Computed values

r2SCAN+rVV10 run on Sn2InS4 (space group P21/m, monoclinic) finished: density = 5.03 g cm⁻³, E_hull (compound itself excluded from the hull) = 60 meV/atom, energy of cohesion = 3.65 eV/atom, DOS at E_F = 0.12 per eV per atom
r²SCAN run on Mn4CaSi2 (space group P42/mnm, tetragonal) finished: density = 4.48 g cm⁻³, E_hull (compound itself excluded from the hull) = 45 meV/atom, energy of cohesion = 3.82 eV/atom, DOS at E_F = 0.42 per eV per atom
r2SCAN+rVV10 run on In2CaTe4 (space group I-4, tetragonal) finished: density = 5.10 g cm⁻³, energy of cohesion = 3.26 eV/atom
r²SCAN run on SnGeSi2 (space group I-42d) finished: density = 4.26 g cm⁻³, E_hull (compound itself excluded from the hull) = 99 meV/atom, energy of cohesion = 4.02 eV/atom
r²SCAN run on GaPtZr4 (space group P4/mcc, tetragonal) finished: density = 8.54 g cm⁻³, E_hull (compound itself excluded from the hull) = 16 meV/atom, energy of cohesion = 5.87 eV/atom, DOS at E_F = 1.00 per eV per atom
r²SCAN run on W23Rh48Al (space group Pm), no spin finished: density = 14.87 g cm⁻³, energy of cohesion = 6.50 eV/atom, DOS at E_F = 0.378 per eV per atom
r²SCAN run on W (space group Pm-3n) finished: density = 18.92 g cm⁻³, E_hull (compound itself excluded from the hull) = 111 meV/atom, energy of cohesion = 7.86 eV/atom, DOS at E_F = 0.30 per eV per atom; vs experiment: density 19.1 g/cm³ (β (A15, Cr3Si type), pycnometric); W (Im-3m): cohesive energy 851 kJ/mol (atomisation enthalpy)
rev-vdW-DF2 run on Ta3SeI3Br4 (space group P3m1, trigonal) finished: density = 7.12 g cm⁻³, E_hull (compound itself excluded from the hull) = 16 meV/atom
r²SCAN run on AlIn3P4 (space group I-42m, tetragonal) finished: density = 4.23 g cm⁻³, E_hull (compound itself excluded from the hull) = 3 meV/atom, energy of cohesion = 3.51 eV/atom
r²SCAN run on Ba3Sr4O7 (space group Immm) finished: density = 5.46 g cm⁻³, E_hull (compound itself excluded from the hull) = 36 meV/atom, energy of cohesion = 5.22 eV/atom
r²SCAN run on Ga2ZnO4 (space group R-3, rhombohedral) finished: density = 4.86 g cm⁻³, E_hull (compound itself excluded from the hull) = 54 meV/atom, energy of cohesion = 4.60 eV/atom; vs experiment: Ga2ZnO4 (Fd-3m): density 6.1544 g/cm³
r2SCAN+rVV10 run on α-As2Se3 finished: density = 4.91 g cm⁻³, E_hull (compound itself excluded from the hull) = -34 meV/atom, energy of cohesion = 2.97 eV/atom; vs experiment: density 4.85 g/cm³ (monoclinic, single crystal, 293 K); As2Se3 (phase not stated): cohesive energy 2.93 eV per atom (heats of formation)
r2SCAN+U run on PdCu8Sr15O24 (space group C2, monoclinic) finished: density = 5.59 g cm⁻³, E_hull (compound itself excluded from the hull) = 46 meV/atom
r²SCAN run on SnIrY (space group Pnma, orthorhombic) finished: density = 10.43 g cm⁻³, E_hull (compound itself excluded from the hull) = -73 meV/atom, energy of cohesion = 5.72 eV/atom, DOS at E_F = 0.47 per eV per atom
r2SCAN+rVV10 run on CoCr2Se4 (space group C2/m) finished: density = 6.10 g cm⁻³, E_hull (compound itself excluded from the hull) = 22 meV/atom, energy of cohesion = 4.01 eV/atom
r2SCAN+rVV10 run on USbSe4 (space group C2/m, monoclinic) finished: density = 6.37 g cm⁻³, E_hull (compound itself excluded from the hull) = 52 meV/atom, energy of cohesion = 4.12 eV/atom